{"compound": "m-ZrO2(-111) hydroxylated with 4.5 bridging OH nm⁻²", "system": "reaction [C4H10O3P]H* + Hf(NMe2)4 → [C4H10O3P]Hf(NMe2)3* + HNMe2 (Hf(NMe2)4 = tetrakis(dimethylamido)hafnium) at a full inhibitor layer of butylphosphonic acid (bound by BuPO3H2 + OH* → PC4H10O3* + H2O; 4.5 per nm²), less one molecule per cell,, surface cell area 1.33 nm²", "method": "r2SCAN+rVV10", "remark": "not checked against measurements; the reference layer relaxed to a lower form; the top may be a constrained point on the way into the layer", "apparent activation energy relative to the separated reactants [eV]": -0.81}
{"compound": "gaseous GeCl3(NSi2H6)⁻", "system": "doublet, anion of: trichloro(disilylamino)germane", "method": "ωB97X-D3(BJ)", "maximum Hirshfeld atomic spin population for Cl": 0.21, "Hirshfeld spin population on the disilylamido ligand": 0.05}
{"compound": "[Co(C2H3O2)(H2O)5]+ in aqueous media", "system": "octahedral, quartet, ligand bound by 1 carboxyl O; ligand, in any protonation state: acetate", "method": "B3LYP-D4/C-PCM with no outer waters", "Co–O_carboxyl bond distance [Å]": 2.058, "length of the shortest Co–OH₂ bond [Å]": 2.112, "longest Co–OH2 bond length [Å]": 2.150}
{"compound": "methylated amorphous SiO2 with 2.8 × 10¹⁴ Si-CH3/cm² and 1.4 × 10¹⁴ OH/cm² (SiOCH model)", "system": "reaction O-H* + HfCp2Cl2 → O-Hf(C5H5)Cl2* + CpH (HfCp2Cl2 = dichlorobis(cyclopentadienyl)hafnium), surface cell area 1.45 nm²", "method": "HSE06-D3(BJ)//r2SCAN+rVV10", "remark": "not checked against measurements; one patch of a glass that a learned potential made; the slab may have a lower form", "energy of the adsorbed products relative to the separated reactants [eV]": -1.01, "reaction energy from the separated reactants to the separated products [eV]": -0.58, "net reaction energy with reactants and products at infinite separation and the surface annealed [eV]": -0.71, "energy of desorption of the volatile product [eV]": 0.43}
{"compound": "FSG (SiOF) with 7 at.% F (modeled as Si36F8O68)", "system": "reaction Si-F + HF → Si-F + HF of one molecule with one Si-F bond, averaged over 3 representative bonds", "method": "r2SCAN on r2SCAN+rVV10 geometries", "remark": "barely checked against measurements; the glass is a bond-switching model; probably about 0.2 eV too low, to judge by coupled cluster on molecules", "ETS (vs. free gas + empty glass) [eV]": 1.27, "ETS − E(lowest state of the molecule beside the bond) [eV]": 1.59}
{"compound": "TiN (100), bare", "system": "reaction [C4H10N]* + Ru(tmm)(CO)3 → [C4H10N]Ru(tmm)(CO)2* + CO (Ru(tmm)(CO)3 = tricarbonyl(trimethylenemethane)ruthenium) at a full inhibitor layer of butylamine (bound by BuNH2 → C4H10N* + ½ H2; 5.6 per nm²), less one molecule per cell,, surface cell area 1.78 nm²", "method": "optB88-vdW//r2SCAN+rVV10", "remark": "not checked against measurements; the separated products may be too high", "reaction energy from the separated reactants to the separated products [eV]": 1.40}
{"compound": "extra Cu atom in FSG dielectric (SiOF) (7% F)", "system": "q = -1 e, Fermi level in mid-gap, arithmetic mean over the global-minimum sites of the cells", "method": "r2SCAN+rVV10 on r2SCAN geometries", "remark": "not checked against measurements; the glass is a bond-switching model", "dissolution energy relative to bulk Cu [eV]": 4.70, "formation energy with μ_Cu set to the energy of an isolated Cu atom [eV]": 0.57}
{"compound": "Ti(OMe)4 adsorbed on Si(100)-(2×1), with one Cl on each dimer atom", "system": "coverage 0.85 per nm², reacted: TiC4H12O4Cl (with Cl from the surface, on Si)", "method": "r2SCAN+rVV10", "remark": "not checked against measurements; counts from the monomer, though the vapour can be largely dimers; other products may be lower", "reactive adsorption energy from the gas (negative if exothermic) [eV]": -0.83}
{"compound": "α-aluminum trifluoride", "space_group": "R-3c, #167", "system": "Ta interstitial", "method": "r2SCAN with HSE06 band edges", "remark": "a lower state may be missing; spin-orbit coupling matters here, and is left out; less sure for a partly filled d or f shell; an unsure finite-size correction; the host's gap may be too narrow", "(+5/+4) thermodynamic transition level above the valence band edge [eV]": 2.49, "(+5/+4) thermodynamic transition level below the conduction band edge [eV]": 8.02, "(+4/+3) thermodynamic transition level above the valence band edge [eV]": 3.17, "(+4/+3) thermodynamic transition level below the conduction band edge [eV]": 7.34, "(+3/+2) thermodynamic transition level above the valence band edge [eV]": 4.82, "(+3/+2) thermodynamic transition level below the conduction band edge [eV]": 5.70}
{"compound": "monoclinic hafnium dioxide", "system": "Ir interstitial, spin magnetic moments of 0 and 1 μB in charge states +3 and +2, respectively", "method": "HSE06", "remark": "a lower electronic state was found; such values missed their lab check", "emission FWHM at 0 K for electron capture in charge state +3 [eV]": 0.66}
{"compound": "gas-phase dissociative ionization e⁻ + GaMe2(SiCl3) → GaMe(SiCl3)⁺ + CH3 + 2 e⁻", "method": "ωB97M-V//ωB97X-D3(BJ)", "remark": "not checked against measurements", "0 K thermochemical threshold energy [eV]": 9.60}
{"compound": "OH-terminated amorphous Al2O3 (7.2 OH nm⁻²)", "system": "reaction O-H* + MoCl5 → O-MoCl4* + HCl at a full inhibitor layer of butanoic acid (bound by nPrCOOH + OH* → C4H7O2* + H2O; 4.5 per nm²), surface cell area 1.11 nm²", "method": "r2SCAN+rVV10", "remark": "not checked against measurements; from a constrained structure, not a true saddle; one patch of a glass that a learned potential made; the slab has a lower form", "apparent activation energy relative to the separated reactants [eV]": 3.08, "activation barrier from the adsorbed state [eV]": 3.65, "ΔETS, inhibited minus uninhibited surface, each at its best site [eV]": 4.40}